4H-SiC, boron–boron complex (B(C)–B(Si)), 4H polytype, charge 0, on the C site with 4 Si at 1.89 Å and the Si site with 4 C at 1.89 to 1.90 Å, atom: B with 3 C at 1.64 to 1.65 Å, part of the defect
functional: r2SCAN meta-GGA
ground-state q_Bader(B): 1.75 e

WN [Pm-3m], B trapped at a vacancy of N, B next to 6 W
functional: r2SCAN meta-GGA
QTAIM atomic charge q(B): -1.05 e
B Bader volume: 8.4 Å³

c-BN, beryllium–sulfur complex (Be(B)–S(N)), charge 0, atom: B with 3 N at 1.54 Å and 1 S at 1.77 Å, 1.8 Å from the defect
functional: r2SCAN meta-GGA
ground-state q_Bader(B): 2.12 e
Bader charge difference Δq of B (defective minus pristine crystal): -0.07 e

ZrSi2 [Cmcm], B migration by the interstitial mechanism, at rest B takes a site of Si and pushes that atom out, at the highest saddle for diffusion in three dimensions, B next to 3 Si and 3 Zr
functional: r2SCAN meta-GGA
QTAIM atomic charge q(B): -1.88 e
B Bader volume: 12.3 Å³